Simulation summary

[PBE+D3(BJ)] BiSb3SeTe5 [Cm], (010) surface, 6.4 Å film (remark: doubtful: it includes the strain energy of another functional's geometry): surface formation energy = 0.64 J/m2
[r²SCAN] NaAg₂ [No. 227]: lattice parameter a = 7.916 Å; vs lab value: a = 7.91 Å (MgCu2 type)
[PBE] Hf7ZrSi8 [C2]: formation energy = -0.83 eV/atom
[LDA] (010)-oriented orthorhombic LiGaS₂ surface, 7.9 Å thin film: electron affinity (EA) = 3.76 eV
[LDA] CoNiSnSi [No. 99]: lattice parameter a = 3.217 Å, unit-cell parameter c = 5.122 Å, density = 8.282 g/cm^3, mean nearest-neighbour distance = 2.340 Å, shortest interatomic distance = 2.233 Å
[PBEsol] Nb₃V [No. 51]: Debye temperature from elastic wave velocities = 274.8 K; vs lab value: Nb0.75V0.25 (alloy, Im-3m): Debye temperature = 278 K (calorimetric)
[PW91] Cu, Ru on a lattice site, substitution level 1/27: mean density of states in a window of roughly ±0.4 eV centred on EF = 0.374 states/eV per atom
[PET-OMat-S (machine-learned potential)] Si₄GeC₃ [No. 215]: bulk modulus B0 = 155 GPa
[PBE+D4] Sr2CuO2Br2 [I4/mmm], neutral Br vacancy, 35-atom cell: mean density of states in a window of roughly ±0.4 eV centred on EF = 0.099 states/eV per atom
[r2SCAN+rVV10] TiMoAl₆ [No. 12]: mean density of states in a window of roughly ±0.4 eV centred on EF = 0.249 states/eV per atom
[HSE06@PBE] Na2SnWO6 [R-3], Mo substituting for W, 1 in 4: computed max. energy gap near EF = 4.357 eV, computed E_LUMO − E_HOMO = 4.357 eV
[r²SCAN] Ga5P4As [R3m], (11-20) surface, 7.9 Å film (remark: doubtful: it includes the strain energy of another functional's geometry): surface formation energy = 0.84 J/m2
[PBEsol] (010)-oriented SnGe₂Te₃ surface [No. 8], 4.2 Å thin film: mean nearest-neighbour distance = 2.773 Å, film thickness measured between the outermost atomic centers = 2.235 Å, shortest interatomic distance = 2.733 Å
[LDA] Ti2SiGe [P-6m2] (remark: doubtful): mean density of states in a window of roughly ±0.2 eV centred on EF = 0.507 states/eV per atom
[r²SCAN] Cu₂InAlO₄ [No. 164] (remark: doubtful): direction-averaged hole mass mh (harmonic mean) = 3.374 mₑ
[r²SCAN] Sn2WCrS8 [Pmm2], sheet, 1 layer (remark: doubtful): electron work function = 3.90 eV
[BLYP] Ga5AlN6 [P31m], C substituting for N (site 3 of 3), 5.56% C (remark: doubtful: the moment doesn't fit the electron count, so bands are partly filled on this k-mesh): total magnetization of the cell = 0.850 μB, largest atomic spin magnetic moment = 0.177 μB
[PBE+D3(BJ)] Pt₂S₃Te [No. 156], neutral S-on-Te antisite, calculated in a cell of 24 atoms: mean density of states in a window of roughly ±0.4 eV centred on EF = 0.220 states/eV per atom
[r2SCAN+D3(BJ)] HfZr₂S₂Se₂Te₂ [No. 5]: mean density of states in a window of roughly ±0.4 eV centred on EF = 0.070 states/eV per atom
[PBE] (110)-oriented Co₂Cu surface [No. 139], 7.2 Å thin film: mean density of states in a window of roughly ±0.2 eV centred on EF = 0.981 states/eV per atom, spin polarisation of the electronic states near the Fermi level = -63.40 %, largest atomic spin magnetic moment = 1.816 μB
[r2SCAN+rVV10] BiSbTe₃ [No. 160], 2D sheet, thickness of 3 layers: computed E_gap = 0.47 eV
[LDA] β-InSe, 2D sheet, 1-layer slab: average electron effective mass = 0.17 mₑ
[PBE] (100)-oriented CsAuBr₃ perovskite surface [No. 139], 11.9 Å thin film: valence band maximum below the vacuum level = 6.19 eV
[PET-MAD-S 1.6 (machine-learned potential)] Hf₂Ta₃C₅ [No. 12], neutral C-site vacancy (site 1 of 3), 30-atom simulation cell, with respect to the elemental phases: formation energy = 1.05 eV